Calculated properties

- LiBaScCl6 in P-31c: r²SCAN+rVV10 mean atomic volume 27.1 A^3/atom
- Zr3Rh2PdZnIn2 in Amm2: r2SCAN magnitude of e²qQ/h at the In site 139 MHz, position of the highest-frequency peak in the indium NQR spectrum 22.3 MHz
- C16H16Cl2N4 in P-1: r2SCAN Eg (r2SCAN, no SOC) 2.91 eV
- La2Ni3Sb4 in P-4m2: r2SCAN ε′(633 nm) 1.7, imaginary part of the relative permittivity at 633 nm 15
- Ni5(SeO3)4Br2 in P-1: r²SCAN+U shifted to the HSE06 gap direct optical absorption onset E_onset at 1 μm⁻¹ 4.40 eV, calculated absorption edge offset above Eg 0.13 eV, direct optical absorption onset E_onset at 10 μm⁻¹ 4.71 eV, α at 589 nm (direct transitions only) 0.00 per μm, theoretical maximum power conversion efficiency of a 0.5 μm thick solar cell from direct absorption 0.0 %
- PrMgNi4H4 in Pmn21: r2SCAN stiffness matrix element C11 201 GPa, stiffness matrix element C12 73.9 GPa, stiffness matrix element C13 83.1 GPa, stiffness matrix element C22 173 GPa, stiffness matrix element C23 97.8 GPa, stiffness matrix element C33 172 GPa
- cubic LiRhO2: HSE06 calculated VBM–CBM gap 3.37 eV
- Li4CrTaO6 in C2: r²SCAN+U ΔHf -2.65 eV/atom
- LaAgZn2 in Cmcm: r2SCAN electron occupation of the 3d subshell per zinc atom 10, centre of gravity of the occupied Zn 3d states with respect to the Fermi energy -7.37 eV
- Ge2Se3 in R-3m: r²SCAN+rVV10 incompressibility 40 GPa
- Ca2Cu3AuGe4 in P-4m2: r2SCAN electron occupation of the 4p subshell per germanium atom 3.4, centre of gravity of the occupied Ge 4p states with respect to the Fermi energy -3.13 eV
- La3YSc4O12 in Pm: r²SCAN with spin–orbit coupling valence-band spin splitting 0.00 meV, k-linear spin-splitting coefficient of the valence band 0.09 eV Å, spin splitting ΔCB 0.00 meV
- Ca3GaN3 in Cmcm: r2SCAN shortest Ga–N bond length 1.88 angstrom, shortest Ca–N bond length 2.30 angstrom
- AgVTe4 in C2/m: r²SCAN+rVV10 electronic density of states at the Fermi level N(EF) 0.21 per eV per atom
- BaMnO2 in Pnma: HSE06 calculated VBM–CBM gap 2.54 eV
- C4H4CdCl2N6 in C2/c: r²SCAN+rVV10 shifted to the HSE06 gap long-wavelength limit of the optical refractive index n∞ 1.73, clamped-ion dielectric permittivity ε(∞) 3.00, 589 nm refractive index 1.76, birefringence Δn at long wavelengths 0.086, birefringence at 589 nm 0.090, V-number 40